Formula & System & Functional & Result \\
\hline
Si(001)-(2×1):Cl at an in-plane strain of −3.0% & reaction H2(g) + Cl* → H* + HCl(g) (exchange with a surface group; the two bonds swap partners) at a surface Si atom, 2.22 nm² surface cell & r²SCAN+rVV10 & ΔZPE‡ (transition state minus adsorbed state) 0.03 eV; zero-point vibrational contribution to the energy of the activated complex, relative to the separated reactants 0.06 eV; zero-point vibrational contribution to ΔE$_{ads}$ in the pre-reaction state 0.03 eV; ZPE correction to the reaction energy, separated reactants → separated products 0.08 eV \\
otherwise clean Si(001)-2×1, with its top three layers of Ge & reaction H* + H* → H2(g) (recombinative desorption) at neighbouring atoms of two dimers in one row (Ge-H and Ge-H), 2.36 nm² cell & r²SCAN+rVV10 & ZPE correction to E$_{a}$ -0.07 eV \\
α-quartz SiO$_{2}$(0001) surface with 9.7 geminal OH groups per nm² & etch step (*O)2SiF2 + MeOH(g) → (*O)SiF2(OCH3) + *OH (MeOH breaking the Si-O back bond), 1.44 nm² surface cell & r²SCAN+rVV10 & ΔZPE‡ (relative to the adsorbed state) -0.10 eV; zero-point energy difference, transition state minus isolated reactants -0.04 eV; vibrational zero-point correction to ΔE$_{ads}$ of the unreacted molecule 0.06 eV; ΔZPE_rxn (separated reactants → product) 0.05 eV \\